monoclinic Cs4K2Ni2O7 (C2/m, #12) was studied in DFT-r2SCAN, where its magnetization M equals 0.00 μ_B/atom.

Within r²SCAN+U, triclinic Cs4K3NiO2(O2)3 (P-1, #2) is found to have a V/N of 21.9 Å3/atom.

cubic Sc4Hf3Os9 (Pm-3m, #221) was studied in DFT-r2SCAN, where its magnetization M equals 0.00 μ_B/atom.

Experimentally, NiH (Fm-3m) has a formation enthalpy of -4.4 kJ/mol. cubic nickel monohydride (Pm-3m, #221) was studied in DFT-PBE, where its formation energy from the elements equals 0.04 eV atom⁻¹.

cubic ScCuC (F-43m, #216) was studied in DFT-r2SCAN, where its shear modulus G equals 70 GPa and its Young modulus equals 183 GPa.

tetragonal LiRhSn4 (I4/mcm, #140) was studied in DFT-r2SCAN, where its shear modulus G equals 48 GPa and its Young modulus equals 119 GPa.

Within r²SCAN+U, monoclinic ordered W0.5Mo0.5Cl3 (C2, #5) is found to have a site magnetic moment (max.) of 2.14 Bohr magnetons and a saturation magnetization of 0.00 T.

Within r²SCANh, Sm3CuSiS7 (P63) is found to have a formation energy from the elements of -1.86 eV atom⁻¹.

monoclinic ordered Ba0.5Sr0.5S2 (C2, #5) (gap: HSE06, wavelength: 589, thickness: 500) was studied in r²SCAN+rVV10, where its calculated Kane energy at the minimum direct band gap equals 0.02 eV.

Within DFT-r2SCAN, trigonal NaLi2LaBi2 (P-3m1, #164) is found to have a V/N of 26.0 Å3/atom.

MnCuAs (P-62m) was studied in DFT-r2SCAN, where its D_calc equals 7.07 g/cc, its formation energy with respect to competing phases equals 69 meV per atom, its cohesive energy per atom equals 3.56 eV atom⁻¹ and its DOS at EF equals 0.09 per eV per atom.

LiAgO2 (I4122) was studied in DFT-r2SCAN, where its magnetization M equals 0.00 μ_B/atom.

In experiments on Ti2CS (P63/mmc), the density is 4.62 g/cm³ (theoretical density from lattice parameters). hexagonal Ti2CS (P63/mmc, #194) was studied in DFT-r2SCAN, where its D_calc equals 4.66 g/cc, its formation energy with respect to competing phases equals -55 meV per atom, its cohesive energy per atom equals 6.41 eV atom⁻¹ and its DOS at EF equals 0.24 per eV per atom.

Within DFT-r2SCAN, hexagonal Th2Mn12P7 (P-6, #174) is found to have a V/N of 14.5 Å3/atom.

CsBa2CaF7 (P4/mbm) was studied in DFT-r2SCAN, where its magnetization M equals 0.00 μ_B/atom.

VO(SO4) (Cc) was studied in r²SCAN+U, where its site magnetic moment (max.) equals 0.74 Bohr magnetons, its saturation magnetization equals 0.00 T and its energy of the lowest non-ferromagnetic order relative to the ferromagnetic state equals -2.6 meV per magnetic atom.